hexagonal Mg2Ni, +0.75% shear strain between [11-20] and [1-100] by EAM (force field) → total energy per atom referenced to zero strain 0.060 meV per atom, shear stress τ 0.133 GPa
monoclinic AlAs4GaIn3P (C2), -3% biaxial strain in the (100) plane by PET-MAD-S 1.6 (machine-learned potential) → total energy per atom referenced to zero strain 12.88 meV per atom, half-trace of the in-plane stress tensor (compression negative) -2.801 GPa
orthorhombic Mo2NbSi2V3 (Pmm2), +1.5% uniaxial strain along [010], other dimensions held by MACE-MPA-0 (machine-learned potential) → total energy per atom referenced to zero strain 3.865 meV per atom, σ (uniaxial, tension positive) 5.614 GPa
L12 Fe3Ga, -0.75% uniaxial strain along [111] by PET-OMat-S (machine-learned potential) → total energy per atom referenced to zero strain 0.551 meV per atom, σ (uniaxial, tension positive) -1.963 GPa
orthorhombic As2U (Pnma), +3.6% biaxial strain in the (100) plane, other dimensions held by SevenNet-0 (machine-learned potential) → total energy per atom referenced to zero strain 31.31 meV per atom, half-trace of the in-plane stress tensor (compression negative) 5.920 GPa
orthorhombic B6CNa (Amm2), +2% biaxial strain in the (001) plane by MACE-MPA-0 (machine-learned potential) → total energy per atom referenced to zero strain 8.104 meV per atom, half-trace of the in-plane stress tensor (compression negative) 7.860 GPa
hexagonal NiO3Sr (P6_3mc), -2.25% biaxial strain in the (11-20) plane, other dimensions held by PET-OMat-S (machine-learned potential) → total energy per atom referenced to zero strain 7.730 meV per atom, half-trace of the in-plane stress tensor (compression negative) -4.783 GPa
rhombohedral Sb4Se3 (R-3m), -1.5% biaxial strain in the (0001) plane by HSE06+D3(BJ) → total energy per atom referenced to zero strain 3.206 meV per atom, half-trace of the in-plane stress tensor (compression negative) -1.348 GPa
rhombohedral N3Zr4 (R3m), +0.8% biaxial strain in the (0001) plane by DFT (PBEsol) → total energy per atom referenced to zero strain 2.119 meV per atom, half-trace of the in-plane stress tensor (compression negative) 3.098 GPa
rhombohedral Co6Ta7 (R-3m), -0.5% biaxial strain in the (0001) plane by EAM (force field) → total energy per atom referenced to zero strain 0.639 meV per atom, half-trace of the in-plane stress tensor (compression negative) -1.422 GPa
trigonal Ir2O6Sr (P-31m), +2.25% uniaxial strain along [0001] by MACE-MPA-0 (machine-learned potential) → total energy per atom referenced to zero strain 1.379 meV per atom, σ (uniaxial, tension positive) 1.333 GPa
orthorhombic Ba3Ni4O8Sr (Imm2), +1% uniaxial strain along [001] by r2SCAN meta-GGA → total energy per atom referenced to zero strain 0.552 meV per atom, σ (uniaxial, tension positive) 1.268 GPa
orthorhombic Mg2O5Zn3 (Imm2), -1.5% biaxial strain in the (001) plane by MACE-MPA-0 (machine-learned potential) → total energy per atom referenced to zero strain 1.926 meV per atom, half-trace of the in-plane stress tensor (compression negative) -1.705 GPa
BaPd2Ga (R-3m), -1.5% biaxial strain in the (0001) plane by MACE-MPA-0 (machine-learned potential) → total energy per atom referenced to zero strain 4.200 meV per atom, half-trace of the in-plane stress tensor (compression negative) -1.851 GPa
hexagonal EuPd5 (P6/mmm), -0.5% biaxial strain in the (0001) plane by PET-OMat-S (machine-learned potential) → total energy per atom referenced to zero strain 0.558 meV per atom, half-trace of the in-plane stress tensor (compression negative) -0.959 GPa
monoclinic Cu7Pt5 (Cm), +1.5% biaxial strain in the (001) plane by CHGNet 0.3.0 (machine-learned potential) → total energy per atom referenced to zero strain 2.032 meV per atom, half-trace of the in-plane stress tensor (compression negative) 1.459 GPa